Simulation summary

[DFT-PBE] CdSnMoO6 (cadmium tin molybdenum oxide) in No. 149 (remark: doubtful): mean electron mass = 0.78 electron masses
[PBE+D3(BJ)] beta-GaS in P63/mmc, sheet, 3 layers: mean electron mass = 0.51 electron masses
[DFT (LDA)] 3R-MoS2 in R3m, sheet, 1 layer: mean electron mass = 0.44 electron masses
[r²SCAN+rVV10] ordered In0.5Ga0.5S0.5Se0.5 in No. 164: mean electron mass = 0.15 electron masses
[DFT (LDA)] Al4GeO8 in No. 12: mean electron mass = 0.42 electron masses
[DFT-PBE] ordered Ba2Zr0.5Ti0.5SnO6 in No. 139: mean electron mass = 0.30 electron masses
[PBE+D3(BJ)] ordered Hf0.5Zr0.5S1.25Se0.75 in No. 8 (remark: doubtful): mean electron mass = 0.48 electron masses
[DFT-PBE] ordered InAl0.25Ga0.75O3 in No. 146: mean electron mass = 0.19 electron masses
[DFT-r2SCAN] ordered BiSbS1.5TeSe0.5 in No. 8: mean electron mass = 0.17 electron masses
[DFT (LDA)] ordered MgSi0.75Ge0.25N2 in No. 1: mean electron mass = 0.35 electron masses
[DFT (LDA)] Ti2N2O in No. 9 (remark: doubtful): mean electron mass = 1.42 electron masses
[DFT-PBE] ordered Na0.5Li0.5Ta0.75Nb0.25O3 in No. 146 (remark: doubtful): mean electron mass = 1.05 electron masses
[DFT-r2SCAN] ordered Sn0.25Ge0.5Si0.25O2 in No. 3: mean electron mass = 0.24 electron masses
[rVV10] ordered GaTe0.25Se0.5S0.25 in No. 8: mean electron mass = 0.11 electron masses
[DFT (LDA)] ordered MgAl0.5In1.5S4 in No. 166: mean electron mass = 0.38 electron masses
[DFT (LDA)] Li6VBr7Cl in No. 107 (remark: doubtful): mean electron mass = 1.05 electron masses
[rev-vdW-DF2] CdTeMoO6 in No. 113: mean electron mass = 1.56 electron masses
[DFT-PBE] scandium orthoaluminate (ScAlO3) in No. 161 (remark: doubtful): mean electron mass = 2.84 electron masses
[GLLB-SC] ordered Hf0.75Zr0.25Se0.25S1.75, nanosheet (remark: doubtful): mean electron mass = 0.49 electron masses
[DFT-PBE] In3Al2GaP3As3 in P31m: mean electron mass = 0.06 electron masses
[PBE+D3(BJ)+SOC] CsRbTeSe4 in No. 8: mean electron mass = 0.42 electron masses
[r²SCAN+D3(BJ)] ordered SnS1.5Se0.5 in No. 8, nanosheet, layer count 2 (remark: doubtful): mean electron mass = 0.38 electron masses
[DFT-r2SCAN] MgCdZnTe3 in Imm2: mean electron mass = 0.14 electron masses
[DFT (LDA)] ordered Ga0.2Al0.8Sb in No. 160: mean electron mass = 0.05 electron masses